DFT results

Q: What does r2SCAN+rVV10 give for Pb2STe (Cmmm) (remark: doubtful: it includes the strain energy of another functional's geometry)?
A: The ΔE relative to the I41/amd configuration is -28.64 meV atom⁻¹.